First-principles data

At the HSE06 level, substitutional F on the O site in amorphous In-Ga-O (In:Ga = 3:1) (O site, originally CN = 3 with r(O–In) = 2.06, 2.07, 2.10 Å, EC − EF = 0, w.r.t. ½F2 and ½O2) (remark: a learned potential made the glass; not checked against measurements; one site in one model) shows a defect formation energy, q = +1 of -1.52 eV.

According to r²SCAN, the hydrogen interstitial (H_i) in the vicinity of the interface between HfO2/SiO2 and Si0.75Ge0.25(001) coherently strained to silicon (0.4 Å into the Si0.75Ge0.25 from interface 4, the lower (001) face of Si0.75Ge0.25 against SiO2, bonded to 2 Si at charge +1, bonded to 1 Si at charge -1, Fermi level at the VBM of Si0.75Ge0.25, against H2 molecules) (remark: one site in one model; not checked against measurements) has a formation energy (q = +1) of 0.80 eV, a formation energy (q = 0) of 1.24 eV and a formation energy (q = -1) of 1.19 eV.

According to B3LYP-D4/C-PCM, the 2nd TS for Si-N cleavage with HF2⁻(aq) as the etching species and the Si(CH3)(NH2)2-NHSiH3 cluster standing in for SiCN (3 further explicit waters, etchant at 1 mol/L, associative path; at this point: 2 H transfers) has a silicon–nitrogen separation along the bond to the leaving group of 1.860 Å and a magnitude of the unstable-mode frequency of 882 cm^-1.

At the rev-vdW-DF2 level, an ordered monolayer of the thiol C12H26S (R-SH → RS* + ½ H2, R = dodecyl) on bare Cu(111) substrate (Γ = 4.55 molecules nm⁻², 1/cell) (remark: this kind of calculation missed its lab check; without the metal adatoms that real thiolates bind; such changes were mostly too negative) shows a change in work function after coating (Δφ) of -1.10 eV.

At the transition-state theory on rev-vdW-DF2//r2SCAN+rVV10 level, the reaction O-H* + SiH2Cl2 → O-SiH2Cl* + HCl on a-Al2O3 slab with 7.2 surface OH per nm² (surface cell area 1.11 nm², p = 10 Pa) (remark: this method missed its lab check on sticking probabilities; includes a surface proton's move; one patch of a glass that a learned potential made; other bonds change too; the saddle covers only part of the step; the slab has a lower form) shows an Arrhenius activation energy at 250 °C, relative to the adsorbed state of 0.20 eV and a log10 k_fwd (k_fwd in s⁻¹, adsorbed reactant) at 250 °C of 10.8.

At the transition-state theory on optB88-vdW//r2SCAN+rVV10 (no better than guessing on published processes) level, the initial uptake of (ethylcyclopentadienyl)(pyrrolyl)ruthenium after the inhibitor aniline (100 Pa; a layer with a one-molecule gap in each cell wherever it stays) on bare Ru(0001) as against amorphous SiO2 with 4.1 × 10¹⁴ OH/cm² (10 Pa precursor partial pressure) (remark: r2SCAN+rVV10 missed its lab check on sticking probabilities; first steps on ideal surfaces, not a film's selectivity; one patch of a glass that a learned potential made; the limits are for a further step that takes 1 s or no time; the slab has a lower form; this approach missed its lab check on selectivity; uptake on Ru(0001) may be too high; uptake on SiO2 is rough) shows a lower bound on the orders of magnitude by which uptake is faster on Ru(0001) than on SiO2 at 250 °C of 0.0 and a maximum log10 ratio of uptake rates, Ru(0001) over SiO2, at 250 °C (upper bound) of 2.4.

According to PBE0-D3(BJ)/SMD//B3LYP-D4, HF-assisted hydrolysis of the Si–N bond in the silicon nitride cluster model Si(NH2)3-NHSiH3 in aqueous solution (plus 3 explicit H2O, etchant conc. 1 M, proceeding associatively) (remark: this method missed its lab check; the change with temperature is unreliable; ωB97M-V's Si-N barriers are far below those from measured etch rates) has a log10 k (Eyring, per bond, k in s⁻¹, 80 °C, 1 M etchant) of 7.3.

At the ωB97M-V//ωB97X-D3(BJ) level, the reaction BCl2Br⁺(g) → BClBr(g) + Cl⁺(g) (remark: not checked against measurements) shows an energy of dissociation at 0 K of 7.34 eV.

At the HSE06 at r2SCAN's lattice level, C on Si's site next to F on O's site in α-quartz SiO2 in P3221 (charge +1, C1 symmetry, local vibrational mode: the highest of 4) (remark: its lab check passed, but had no case like this) shows a harmonic vibrational frequency of 1576 cm^-1.

At the RPBE//rev-vdW-DF2 level, the reaction Ir(acac)(CO)2* → Ir(CH3C(O)CC(CH3)O)(CO)2* + H* on Ir(111) precovered with 7.4 Si per nm² (1.61 nm² cell, acac: acetylacetonate) shows a forward activation barrier from the adsorbed reactant of 1.37 eV, an ETS relative to the gas-phase reactant of 0.96 eV and a ΔEa,app (covered − clean), with gas-phase reference states of 0.39 eV.

According to LDA, wurtzite AlN doped with 8.33% Nd on the cation sites (stress-free, Al44Nd4N48 SQS supercell, one configuration) (remark: the same calculation in r2SCAN+rVV10 missed its lab check) has a basal-plane high-frequency permittivity ε∞,11, 3 ∥ c of 4.95 and a high-frequency relative permittivity ε∞ along c of 5.10.

At the LC-ωPBE-D3(BJ)/SMD//B3LYP-D4 level, Ge–Sn oxidation by HO2⁻(aq) in GeSn modeled as the GeH2(OH)-SnH3 cluster (3 additional explicit water molecules, 1 M etchant, single-step oxidation) (remark: this method missed its lab check; the change with temperature is unreliable) shows a log10 k (Eyring, per bond, k in s⁻¹, 80 °C, 1 M etchant) of -2.2.